{"formula": "KPaO2S", "sg": "P4mm", "xc": "r²SCAN", "nearest-neighbour bond length d(Pa–O) [angstrom]": 2.15, "nearest-neighbour bond length d(Pa–S) [angstrom]": 2.70, "nearest-neighbour bond length d(K–O) [angstrom]": 3.06}